Simulation summary

Formula & Space group & Theory & Result \\
\hline
Ti$_4$MoRuB$_4$ & P4/m, no. 83 & r2SCAN meta-GGA & calculated density 6.42 g/cm3; E$_{hull}$ (compound itself excluded from the hull) 34 meV per atom; atomization energy per atom 6.39 eV per atom; density of states at the Fermi energy 0.26 per eV per atom \\
ScAl2B6 & P6/mmm & DFT (PBEsol) & calculated density 3.42 g/cm3; density of states at the Fermi energy 0.18 per eV per atom \\